Co1 Ge4 Ir1 in P4/mmm | OFR2 | density of states within about 0.2 eV of the Fermi level 0.403 states/eV per atom
Fe2 Mg1 Sc3(101) in P4/mmm, 11.9 Å thick film | HSE12s | density of states within about 0.2 eV of the Fermi level 0.418 states/eV per atom | spin polarisation near the Fermi level 14.03 % | largest spin moment on one atom 3.334 μB
LaAgZn2 in Pnma, (001) surface, 10.2 Å film | PBEsol | density of states within about 0.2 eV of the Fermi level 0.792 states/eV per atom
Ag2 In1 Y3 in P4/mmm | LDA | density of states within about 0.2 eV of the Fermi level 0.761 states/eV per atom